First-principles data

1. CoWP₂ (cobalt tungsten phosphide) (space group P6₃/mmc, #194), (112̄0) surface, 6.5-Å-thick slab: r2SCAN meta-GGA surface energy 2.39 J/m²
2. Ca₃IrSn₃ intermetallic (space group C2/m, #12), (110) surface, 8.4-Å-thick slab: HSE06 hybrid DFT (remark: doubtful: it includes the strain energy of another functional's geometry) surface energy 0.86 J/m²
3. Cd2Hg2Se3Te (space group P3m1), P substituting for Se (next to 1 Cd and 3 Hg), 1 in 12: HSE06 hybrid DFT calculated widest gap near the Fermi level 0.336 eV, calculated gap between filled and empty levels 0.000 eV
4. Rb2Ba2AsSb (space group P4mm): DFT (PBEsol) calculated band gap 0.70 eV
5. Ta₄AlSi (tantalum aluminum silicide) (space group P4/mcc, #124), neutral vacancy on the Si sublattice, relative to the pure elements, supercell of 24 atoms: MACE-MPA-0 (machine-learned potential) formation energy 3.42 eV
6. HfTi₂Ga₂ intermetallic (space group P4/mbm, #127), (100) surface, 3.6-Å-thick slab: rev-vdW-DF2 work function 4.29 eV
7. Cs₂BaZn₂S₄ (cesium barium zinc sulfide) (space group C2/m, #12): DFT (PBEsol) formation energy -1.26 eV per atom
8. Sr₂OPo (space group P4/nmm, #129), (100) surface, 9.6-Å-thick slab: rev-vdW-DF2 ionization energy 3.82 eV